Calculated properties

[DFT-HSE06] AgCd2GaS4 (Pmn21): calculated band gap = 2.22 eV; vs lab value: optical gap 2.15 eV (orthorhombic, 300 K)
[DFT-r2SCAN] Ti6CS2 (C2/m): calculated band gap = 0.00 eV
[r2SCAN+rVV10] trigonal TmCdInCl6 (No. 163) (remark: 4f levels left out): calculated band gap = 3.19 eV
[DFT-HSE06] orthorhombic Sr2YCu2NiO7 (No. 46): calculated band gap = 2.15 eV
[DFT-HSE06] cubic Ca3PCl3: calculated band gap = 2.75 eV
[r2SCAN+U+rVV10] trigonal RbPbVCl6 (No. 149): calculated band gap = 1.24 eV
[DFT-HSE06] cubic Fr2GdAgCl6 (No. 225): calculated band gap = 5.14 eV
[DFT-HSE06] monoclinic Cs2SiTeS2 (No. 12): calculated band gap = 3.26 eV
[DFT-HSE06] rhombohedral SrMn3Br8 (No. 166): calculated band gap = 4.47 eV
[DFT-HSE06] tetragonal Mn2HfSe4 (No. 91): calculated band gap = 1.11 eV
[DFT-HSE06] monoclinic Co2Pd8Pt (No. 12): calculated band gap = 0.00 eV
[DFT-HSE06] monoclinic CsPuSnSe3 (No. 11): calculated band gap = 1.44 eV
[DFT-HSE06] tetragonal Cs3NiF7 (No. 127): calculated band gap = 2.77 eV
[DFT-HSE06] tetragonal ZrAs2Se (No. 99): calculated band gap = 0.00 eV
[DFT-HSE06] NH4Ho(SO4)2·H2O (P21/c) (remark: 4f levels left out): calculated band gap = 7.59 eV
[GW (G0W0 from r2SCAN)] orthorhombic ordered Hg0.5Cd0.5S (No. 31): calculated band gap = 1.27 eV
[DFT-r2SCAN] orthorhombic Mn23B2C4 (No. 44): calculated band gap = 0.00 eV
[DFT-HSE06] tetragonal CaAg6Ge2 (No. 123): calculated band gap = 0.00 eV
[DFT-HSE06] orthorhombic K3AuSn4 (No. 59): calculated band gap = 0.79 eV
[DFT-HSE06] orthorhombic UOCl2 (No. 55): calculated band gap = 2.69 eV
[r2SCAN+rVV10] monoclinic Cs2BaPb2Se4 (No. 12): calculated band gap = 1.35 eV
[DFT-HSE06] monoclinic Na2Rh2GeSe6 (No. 12): calculated band gap = 1.87 eV
[DFT-HSE06] BaAg2GeSe2S2 (Fmm2): calculated band gap = 1.24 eV
[r2SCAN+U] cubic YCu3Rh4O12 (No. 204): calculated band gap = 0.00 eV